A thin (110)-oriented layer of Cu3Ag (thickness ≈ 8 Å, indexed as {100} in the underlying cubic cell, Pt substituted for the outermost Ag) was studied in r2SCAN meta-GGA (remark: doubtful), where its mean density of states in a window of roughly ±0.2 eV centred on E_F equals 0.269 states/eV per atom.
Within HSE06 hybrid DFT, the (100) face of Zr2Mn2CGe2 (#139) (thickness t = 9.5 Å) is found to have a mean density of states in a window of roughly ±0.2 eV centred on E_F of 0.383 states/eV per atom, a degree of spin polarisation around E_F of -11.85 % and a max. atomic spin moment m_s of 3.957 μB.